Computed values

* Cu2HgSiTe2S2 (Fmm2, No. 42): PET-OMAD-S (machine-learned potential) compression modulus 60 GPa
* Na2MgCoF6 (R3, No. 146): MACE-MPA-0 (machine-learned potential) compression modulus 66 GPa